DFT results

Calculations on MgLa₂Zn₃ (P4/mmm) (sheared by +3% between the [110] and [001] axes) with AM05 yield a density of states within about 0.2 eV of the Fermi level of 0.823 states/eV per atom.
With r²SCAN, we obtain for Sn₅Ge₂Si₃ (Imm2) a density of states within about 0.2 eV of the Fermi level of 0.076 states/eV per atom.
Calculations on ScCo₃B₂ (P6/mmm) with WC yield a density of states within about 0.2 eV of the Fermi level of 0.509 states/eV per atom.
With v2-sregTM, we obtain for Ti₅Si (R32) a density of states within about 0.2 eV of the Fermi level of 0.892 states/eV per atom.